First-principles data

Bi2Pb5O4F8 in P-1 by r2SCAN+rVV10 => magnetic moment 0.00 μB per atom
Ho(IO3)3 in P21/c by r2SCAN+D4 (remark: 4f moments left out) => magnetic moment 0.00 μB per atom
KTe3 in C2/m by r2SCAN+rVV10 => magnetic moment 0.00 μB per atom
BiRuZr in F-43m by DFT-r2SCAN => magnetic moment 0.00 μB per atom
GaNdSb2 in I-42d by DFT-r2SCAN (remark: 4f moments left out) => magnetic moment 0.00 μB per atom
Bi2TeO6 in P2_1/c by r2SCAN+D4 => magnetic moment 0.00 μB per atom
W2HgPS3 in P-6m2 by DFT-HSE06 => magnetic moment 0.00 μB per atom
PbBrCl in P4/nmm by DFT-r2SCAN => magnetic moment 0.00 μB per atom
SiO2 in Pna2_1 by r2SCAN+rVV10 => magnetic moment 0.00 μB per atom
K22Si10O21 in P1 by DFT-r2SCAN => magnetic moment 0.00 μB per atom
TaWRh2Si2 in P21/m by DFT-r2SCAN => magnetic moment 0.00 μB per atom
In2BN in Pma2 by r2SCAN+rVV10 => magnetic moment 0.00 μB per atom